Formula & Space group & Case & Method & Remark & Result \\
\hline
Mo3Al & Pm-3n & Ti on Mo's site & RPBE & not checked against measurements & formation energy relative to that of Ti's most stable site (extreme Mo-rich limit, where a native defect costs no energy) 0.59 eV; formation energy relative to that of Ti's most stable site (extreme Al-rich limit, where a native defect costs no energy) 0.00 eV; formation energy relative to that of Ti's most stable site (chemical potentials midway between their two extremes) 0.00 eV \\
gaseous TeCl(NH2) & - & - & PBE0-D3(BJ) & - & Te-Cl distance (centre to ligand) 2.362 Å; Te-N distance (centre to ligand) 1.970 Å; intrinsic atomic orbital charge on the central Te 0.62 e; Bader charge on the central Te 0.92 e \\
Si2H6/Rh(111) with 1.3 acac nm⁻² preadsorbed & - & 1.57 nm² cell, acac: acetylacetonate & rev-vdW-DF2 & an adsorbed state may be short-lived; only a state on top of the layer, and a chemisorbed one may have been missed; it may split as it lands & net Bader charge on the adsorbate 0.01 e; work function change on adsorption 0.04 eV; highest harmonic wavenumber of the adsorbate 2169 cm-1 \\
TiN(100) from a bare start, with 8.4 N per nm² substituted, each by 2 O & - & removal of one surface atom as TiO2(g), 0.71 nm^2 surface supercell & RPBE//r2SCAN+rVV10 & not checked against measurements; a rebuilt layer, which a real surface needn't reach; an upper bound & removal energy (at the easiest site found, with any ligands taken from the surface) 7.16 eV \\
the gas-phase dissociative electron attachment e⁻ + tBuNHNH2 → (CH3)3CNNH2 + H⁻ & - & parent molecule: tert-butylhydrazine & PBE0-D3(BJ)//ωB97X-D3(BJ) & not checked against measurements & thermochemical threshold energy at 0 K 2.62 eV \\
bare Mo(110) & - & reaction MoO2Cl2 → MoO2Cl* + Cl* at a full inhibitor layer of butanal (bound by butanal → C4H7O* + ½ H2; 5.9 per nm²), less one molecule per cell,, 1.54 nm² cell & rev-vdW-DF2//r2SCAN+rVV10 & not checked against measurements & reaction energy (from the separated reactants to the adsorbed products) -0.91 eV \\
amorphous oxide with a metal composition of In:Ga:Zn = 4:2:3 & - & O atom (neighbours Zn at 1.93 Å (which has 4 O), Zn at 2.02 Å (4 O), In at 2.06 Å (5 O)), non-defective cell, melt-quench realization 1 & LAK ΔSCF on r2SCAN geometries & not checked against measurements; a learned potential made the glass & core-level O 1s binding-energy shift (relative to its element's mean in the defect-free film) -0.64 eV \\
SiH2(NEt2)2 adsorbed on α-quartz SiO2(0001) with 9.7 geminal silanols per nm² & - & associative (non-dissociative) adsorption at 0.70 nm⁻² & r2SCAN+rVV10 & - & deformation energy of the surface 0.40 eV; deformation energy of the adsorbate 0.15 eV; interaction energy of the deformed adsorbate and surface -1.34 eV; nonlocal dispersion term of the adsorption energy -0.45 eV \\
Ga-Zn-O in the amorphous phase (Ga:Zn at. ratio 1:1) & - & Ga atom (neighbours O at 1.80, 1.83 and 1.84 Å; nearest metal Ga at 2.60 Å; 1.94 Å from the defect) at an O vacancy (charge +1; the missing O was bonded to 3 Ga; nearest metals Ga at 1.6 Å, Ga at 1.9 Å, Ga at 2.7 Å, Zn at 3.2 Å and Zn at 3.2 Å) & LAK on r2SCAN geometries & not checked against measurements; a learned potential made the glass; the isotropic part lacks core polarization; this form is never the stable one in HSE06 & isotropic ⁶⁹Ga hyperfine coupling 688 MHz; principal ⁶⁹Ga hyperfine value (smallest in size) 626 MHz; principal ⁶⁹Ga hyperfine value (middle in size) 627 MHz; principal ⁶⁹Ga hyperfine value (largest in size) 811 MHz \\
amorphous HfO2 with 6.7 OH/nm² & - & reaction C3H9OSi* + H2O → C3H10OSi + OH* at a full inhibitor layer of (diethylamino)trimethylsilane (bound by SiMe3(NEt2) + H* → SiC3H9* + C4H11N; 2.5 per nm²), simulation cell cross-section 1.19 nm² & ωB97M-V//r2SCAN+rVV10 & r2SCAN+rVV10 missed its lab check on layers' densities and losses; one patch of a glass that a learned potential made & activation barrier (from the adsorbed state) 0.80 eV; transition-state energy (relative to the separated reactants) 0.05 eV; reaction energy (from the separated reactants to the adsorbed products) -0.03 eV; reaction energy (from the separated reactants to the separated products) 0.52 eV; desorption energy of the gaseous product 0.55 eV \\
cleavage of the Sc–O bond by aqueous F⁻ in the ScF2(H2O)-OSc(OH)2(H2O) cluster model of Sc2O3 & - & 3 additional explicit waters, etchant concentration 1 mol/L, via initial coordination of the entering group to the metal & ωB97M-V/SMD//B3LYP-D4 & this method missed its lab check; includes the metal's uptake of water; the metal may hold too few waters; forms with a further bridge, which can be much lower, were left out & Gibbs energy of the reactant complex relative to the separated reactants (25 °C) -62.0 kJ/mol; Gibbs energy of the first transition state relative to the separated reactants (Sc-F forms, 25 °C) -41.6 kJ/mol; Gibbs energy of the intermediate relative to the separated reactants (with the bond whole and a new group other than water on the metal, 25 °C) -98.2 kJ/mol; Gibbs energy of the second transition state relative to the separated reactants (Sc-O breaks, 25 °C) -43.4 kJ/mol; Gibbs energy of the product complex relative to the separated reactants (25 °C) -62.9 kJ/mol \\
the aqueous cleavage of the Ga-P bond of Ga(OH)2(H2O)-PH2 (a cluster model of GaP) by acid hydrolysis with H3O⁺ & - & no further explicit waters, etchant at 1 mol/L, hydrolysis & LC-ωPBE-D3(BJ)/SMD//B3LYP-D4 & this method missed its lab check; the change with temperature is unreliable; the metal has fewer neighbors than in many solids, so may react far more easily than its film; the metal may hold too few waters; with so few waters the separated reactants lie too high, so the etchant seems too reactive; ωB97M-V's barriers on metals are below measured ones & log10 of the Eyring rate per bond in s⁻¹ (80 °C, 1 mol/L of etchant) 2.6; log10 of the Eyring rate per bond in s⁻¹ (160 °C, 1 mol/L of etchant) 4.5 \\